crystal & symmetry & method & E$_{f}$ [eV/atom] & lab value \\
\hline
CoPSe & Pbca & r²SCAN+rVV10 & -0.51 & - \\
BHf$_{4}$N$_{2}$ & R$\bar{3}$m & r2SCAN meta-GGA & -1.37 & - \\
Zn3Ta2O8 & C2/c & r²SCAN+rVV10 & -2.47 & - \\
scheelite-type SrMoO4 & I41/a & r2SCAN meta-GGA & -2.78 & formation enthalpy = -370 kcal/mol (298 K) \\
CrMo$_{8}$ & I4/mmm & r2SCAN meta-GGA & 0.06 & - \\
BiNiOSc & P4/nmm & r2SCAN meta-GGA & -1.58 & - \\
Ca$_{2}$O$_{8}$Sn$_{3}$ & C2/m & r2SCAN meta-GGA & -2.34 & - \\
Ag$_{2}$GeS$_{3}$ & P2$_{1}$/c & r2SCAN meta-GGA & -0.29 & Ag2GeS3 (Cmc21): formation enthalpy = -198 kJ/mol, or -0.342 eV/atom (298 K, EMF) \\
Sc4Sb3S & Cmmm & DFT (PBEsol) & -1.19 & - \\
F$_{7}$OPSn & Pbca & r²SCAN+rVV10 & -2.65 & - \\
ErPdZn & P$\bar{6}$2m & r2SCAN meta-GGA & -0.80 & - \\
AlCuSe$_{4}$Zn$_{2}$ & I$\bar{4}$ & r²SCAN+rVV10 & -0.78 & - \\
AlGa$_{2}$Rh$_{5}$ & Pbam & r2SCAN meta-GGA & -0.64 & - \\
B$_{4}$Mo$_{3}$Ti$_{3}$ & Amm2 & r2SCAN meta-GGA & -0.72 & - \\
Ca$_{3}$LaO$_{4}$ & C2/m & r2SCAN meta-GGA & -3.09 & - \\
CdCu$_{2}$GeSe$_{3}$Te & Cm & HSE06 hybrid DFT & -0.42 & - \\